Calculated properties

Ca4N2S in Cmcm, #63 by r2SCAN meta-GGA -> net moment 0.00 μB per atom
RbInTe in Cmcm, #63 by r²SCAN+rVV10 -> net moment 0.00 μB per atom
Ca2ZnO3 in Cmc21, #36 by HSE06 hybrid DFT -> net moment 0.00 μB per atom
Ag2HgSiTe4 in I-4, #82 by r²SCAN+rVV10 -> net moment 0.00 μB per atom
Ti4RhAg in P4/mmm by r2SCAN meta-GGA -> net moment 0.00 μB per atom
Ta6W in R-3, #148 by DFT (PBEsol) -> net moment 0.00 μB per atom
MnNi5 in C2/m, #12 by r2SCAN meta-GGA -> net moment 1.18 μB per atom
HoB in Cmcm, #63 by r²SCAN+rVV10 (remark: 4f moments left out) -> net moment 0.00 μB per atom
Y15TaSi16 in Cmm2 by r2SCAN meta-GGA -> net moment 0.00 μB per atom
Pd2Be in I4/mmm, #139 by DFT (PBEsol) -> net moment 0.00 μB per atom
Th2Cu2In in Cmmm, #65 by DFT (PBEsol) -> net moment 0.00 μB per atom
Li2FeScO4 in I-4m2 by r²SCAN+U -> net moment 0.00 μB per atom
Cu2HgSiTe3S in Cm by r²SCAN+rVV10 -> net moment 0.00 μB per atom
Y12Ni6In in Im-3, #204 by r²SCAN+rVV10 (remark: the magnetic order is undecided) -> net moment 0.10 μB per atom
CaCu2Zn3 in P6/mmm, #191 by r²SCAN+rVV10 -> net moment 0.00 μB per atom
filled skutterudite Co4SnSb12 by r²SCAN+rVV10 -> net moment 0.00 μB per atom